First-principles data

Q: What does DD-PBE0 give for Sc2GeO4 [No. 227] (under an applied pressure of 16 GPa)?
A: The theoretical minimum direct energy gap is 3.327 eV.

Task: estimate the SevenNet-0 (machine-learned potential) result for HfWO5 [No. 12] (Cm ordering, 86% unlike pairs).
Answer: bulk modulus B0 188 GPa

Q: What does PET-OMat-S (machine-learned potential) give for Fe2WCSn [No. 123] (+1% biaxial strain parallel to (001))?
A: The cell volume per atom is 13 Å³ per atom.

Q: What does PBEsol give for LiAgCu4Ga2S8 [No. 38] (under an applied pressure of 15 GPa)?
A: The cell volume per atom is 16 Å³ per atom.

Task: estimate the HSE06+D3 result for C4H8N2O2Se [No. 2] (-1% biaxial strain parallel to (010)).
Answer: theoretical minimum direct energy gap 3.549 eV and average in-plane normal stress (+ tensile, − compressive) -0.197 GPa

Task: estimate the rVV10 result for Mo3Se4 [No. 166] (using the Bi3Se4 cell parameters).
Answer: DOS near EF (about ±0.2 eV) 0.838 states/eV per atom, elastic tensor component C11 141.2 GPa, elastic tensor component C12 37.15 GPa, elastic tensor component C13 0.40 GPa, elastic tensor component C33 -2.21 GPa and elastic tensor component C44 -1.09 GPa

When Nb2O5 (phase not stated) is measured, the formation enthalpy is -1901 kJ/mol (298 K).
Task: estimate the MACE-MPA-0 (machine-learned potential) result for N-Nb2O5 [C2/m].
Answer: ΔHf -2.7 eV per atom

Q: What does r²SCAN give for Ti6CuP2 [No. 189] (remark: without LO-TO splitting)?
A: The highest-frequency Γ mode without LO–TO splitting is 375 cm⁻¹.

Task: estimate the MACE-MPA-0 (machine-learned potential) result for CaTiN2 [No. 122] (remark: doubtful: the cell is unstable against strain in DFT).
Answer: arithmetic mean of the Voigt and Reuss shear moduli 30.79 GPa, Hill Young's modulus EH 83.37 GPa, elastic tensor component C11 206.3 GPa, elastic tensor component C12 79.34 GPa, elastic tensor component C13 94.20 GPa and elastic tensor component C33 80.89 GPa

Q: What does PBEsol give for BaAu2AlSn [No. 129]?
A: The cell volume per atom is 24 Å³ per atom.

Task: estimate the r2SCAN+rVV10 result for Pd3Ni3GeSi5 [No. 99] ([110] axis strained uniaxially by -3.6%).
Answer: cell volume per atom 13 Å³ per atom

Task: estimate the PET-OMAD-S (machine-learned potential) result for Al4NP2Sb [Pm] (Pm order with 46% unlike pairs).
Answer: cell volume per atom 19 Å³ per atom

Q: What does MS-B86bl give for Lu2IrCrO8 [No. 65] (remark: doubtful: it includes the strain energy of another functional's geometry)?
A: The ΔHf is -1.9 eV per atom.

Q: What does PBEsol give for In2Cu3 [No. 166]?
A: The DOS near EF (about ±0.2 eV) is 0.360 states/eV per atom.

Q: What does HSE06 give for PbSrSbBr [R3m]?
A: The theoretical minimum direct energy gap is 1.634 eV and the median energy of optical transitions is 3.973 eV.

When Kr (solid) at ambient pressure is measured, the band gap is 11.6 eV (ionization to conduction band bottom).
Task: estimate the HSE06+D3 result for Kr (krypton) [No. 229] (under an applied pressure of 3 GPa).
Answer: theoretical Eg 8.9 eV